Compound & Space group & Functional & Theoretical bandgap energy [eV] \\
\hline
TaVO$_{4}$ & I4$_{1}$/a & r2SCAN+U & 1.0 \\
NaSiC$_{2}$ & F-43m & HSE06 & 1.8 \\
CuBeAuGeTe4 & I-4 & HSE06+D3 & 0.9 \\
BP3O6N2 & C2 & r2SCAN & 6.3 \\